Computed values

PBEsol run on W2IrPt [P4/mmm] finished: minimum optical phonon frequency ω_min at the Γ point (imaginary modes negative) = 99.76 1/cm, basal-plane resistivity due to electron-phonon scattering at 300 K = 13.94 micro-ohm cm, 300 K lattice-scattering resistivity along c = 34.21 micro-ohm cm, e-ph coupling constant = 0.735, electron MFP at 300 K = 8.019 nm